Computed values

PET-OMat-S (machine-learned potential) predicts that the (010) surface of AgBiO2 [C2/m] (3.5 Å film) has a surface energy σ of 0.18 J/m².

PBE+D3(BJ) predicts that the (112̄0) GaAlO₃ surface [R3c] (thickness t = 9.8 Å) (remark: doubtful: it includes the strain energy of another functional's geometry) has a surface energy σ of 2.08 J/m².

LDA predicts that the (112̄0) InGa₂Al₂Sb₅ surface [R3m] (thickness t = 6.6 Å) (remark: doubtful: it includes the strain energy of another functional's geometry) has a surface energy σ of 0.65 J/m².

MACE-MPA-0 (machine-learned potential) gives the (101̄0) MgZnSe₂ surface [P6₃mc] (thickness t = 3.6 Å) a surface energy σ of 0.27 J/m².

EAM (force field) gives the (001) WMo₂ surface [Fmmm] (thickness t = 20.0 Å) a surface energy σ of 2.06 J/m².

GGA-PBEsol predicts that the (112̄0) CdGeN₂ surface [P3m1] (thickness t = 6.6 Å) has a surface energy σ of 0.72 J/m².

LDA predicts that the (0001) ilmenite-type ZnSnO₃ surface [R3̄] (thickness t = 19.1 Å) (remark: doubtful: it includes the strain energy of another functional's geometry) has a surface energy σ of 0.51 J/m².

As measured, Cu (Fm-3m) has a mean surface energy of 1.75 J/m² (in ultra high vacuum or helium). MEAM (force field) predicts that the (111) fcc Cu surface (thickness t = 16.5 Å) has a surface energy σ of 1.17 J/m².

r2SCAN+rVV10 gives the (001) W₂Ag surface [Fmmm] (thickness t = 20.8 Å) a surface energy σ of 4.42 J/m².

vdW-DF-C09 predicts that the (100) TiWO₅ surface [Pmn2₁] (thickness t = 5.7 Å) (remark: doubtful: it includes the strain energy of another functional's geometry) has a surface energy σ of 0.90 J/m².

PBEsol+D3 gives the (112̄0) In₂PAs surface [R3m] (thickness t = 8.5 Å) (remark: doubtful: it includes the strain energy of another functional's geometry) a surface energy σ of 0.74 J/m².

PET-OMAD-S (machine-learned potential) predicts that the (010) PtPdGeSi surface [Pmc2₁] (thickness t = 6.1 Å) has a surface energy σ of 1.68 J/m².